Bi2SnS4 in R-3m, no. 166 by r2SCAN → electronic dielectric constant 13.04, lowest optical phonon frequency 29 cm^-1, highest phonon frequency at Γ with the non-analytical term correction 258 cm^-1
Nb2O5 in P2, no. 3 by HSE06 → electronic dielectric constant 4.93, lowest zone-centre optical mode frequency 66 cm^-1, highest phonon frequency at Γ with the non-analytical term correction 1014 cm^-1
MgTlSb in P4/nmm, no. 129 by r2SCAN → electronic dielectric constant 18.97
Rb2Te5 in C2/m, no. 12 by r2SCAN → electronic dielectric constant 11.82
LiBF4 in Cmcm, no. 63 by r2SCAN → electronic dielectric constant 1.82, lowest optical phonon frequency 62 cm^-1, highest phonon frequency at Γ with the non-analytical term correction 1234 cm^-1, 1/ε∞ − 1/ε_0 0.343
LiF in I4_1md, no. 109 by r2SCAN → electronic dielectric constant 1.69 [experimental value: LiF (Fm-3m): electronic permittivity = 1.9 (table mostly at 300 K)]
Na2(NO2)(NO3) in P1 by r2SCAN → electronic dielectric constant 2.10, lowest zone-centre optical mode frequency 51 cm^-1, highest phonon frequency at Γ with the non-analytical term correction 1469 cm^-1, average polar-mode frequency ⟨ω⟩ 74 cm^-1
MgAl2Se4 in R-3m, no. 166 by r2SCAN → electronic dielectric constant 5.07, lowest zone-centre optical mode frequency 39 cm^-1, highest phonon frequency at Γ with the non-analytical term correction 477 cm^-1
CsNaPdP2 in Cmcm by r2SCAN → electronic dielectric constant 8.64
ScInF6 in Fm-3m, no. 225 by r2SCAN → electronic dielectric constant 2.06, lowest zone-centre optical mode frequency -33 cm^-1, highest phonon frequency at Γ with the non-analytical term correction 653 cm^-1
Na4Ti3OsO12 in P2_1/c, no. 14 by r2SCAN → electronic dielectric constant 9.89, lowest optical phonon frequency -161 cm^-1, highest phonon frequency at Γ with the non-analytical term correction 886 cm^-1, max. principal BEC of Ti 8.87 e, highest principal index of refraction 3.18
NaLi3I4 in P3m1 by r2SCAN → electronic dielectric constant 3.07
MgZn2P2 in P-3m1, no. 164 by r2SCAN → electronic dielectric constant 10.59, lowest zone-centre optical mode frequency 99 cm^-1, highest phonon frequency at Γ with the non-analytical term correction 345 cm^-1, average polar-mode frequency ⟨ω⟩ 194 cm^-1
NaCa4(BO3)3 in Pm, no. 6 by r2SCAN → electronic dielectric constant 2.96, lowest optical phonon frequency 59 cm^-1, highest phonon frequency at Γ with the non-analytical term correction 1377 cm^-1, 1/ε∞ − 1/ε_0 0.263
PbGe2S4 in Ama2, no. 40 by r2SCAN → electronic dielectric constant 7.92
Pb2OClF in Cmme, no. 67 by r2SCAN → electronic dielectric constant 4.42, lowest optical phonon frequency 55 cm^-1, highest phonon frequency at Γ with the non-analytical term correction 463 cm^-1